When MnB4 (Pnnm) is calculated with r²SCAN, the second-highest principal plasma energy divided by the highest is 0.91, the solar absorption efficiency of a flat surface is 57 %, the T$_{vis}$ (daylight, 10 nm thick film) is 27 %, the −Re(ε)/Im(ε) at a wavelength of 633 nm is 0.00, the power reflection coefficient at 633 nm is 44 % and the polarised reflectance contrast ΔR at 633 nm is 10 points. When trigonal BiSb$_2$S$_3$ (P-3m1, No. 164) is calculated with r2SCAN+rVV10 (remark: only rough, in a semimetal), the second-highest principal plasma energy divided by the highest is 1.